Computed values

4-layer stack of H-MoTe2 in AbA BcB CaC AbA stacking, sites lettered from the bottom, anions in capitals, doped by two symmetric gates, carriers at 300 K, atoms held fixed, steps are vacuum above minus below, each extrapolated to the plane midway between the outermost atoms
functional: rev-vdW-DF2
remark: the same calculation in r2SCAN+rVV10 missed its lab check
electrostatic potential step with 3×10¹³ holes per cm²: -31.5 mV
electrostatic potential step with 1×10¹³ holes per cm²: -90.9 mV
electrostatic potential step with 0.3×10¹³ holes per cm²: -145.0 mV
electrostatic potential step with no carriers: -175.9 mV
electrostatic potential step with 0.3×10¹³ electrons per cm²: -156.6 mV
electrostatic potential step with 1×10¹³ electrons per cm²: -117.9 mV

the fcc Ir(111) / 3 atomic planes of N-terminated rock-salt TiN(111) / fcc Ir(111) junction, listed from the bottom up, matched at 16:13:16 surface cells, strained by up to 0.5%, each crystal's close-packed rows turned from the last one's by 14° then 14°, the two leads aligned
functional: PBEsol + Landauer transport
remark: the same calculation in r2SCAN missed its lab check on sharp joins of pure metals; an idealized interface
specific resistance: 2.28 fΩ m²
mean electron reflection probability: 81.2 %
Landauer conductance per area: 0.3567 ×10¹⁵ S/m²